Calculated properties

Task: estimate the DD-RSH-CAM result for a neutral Cu-on-At antisite in Sr2CuO2At [R-3m] (42-atom cell).
Answer: calculated widest band gap in the vicinity of the Fermi level 3.375 eV and calculated gap between the highest occupied and lowest unoccupied levels 3.375 eV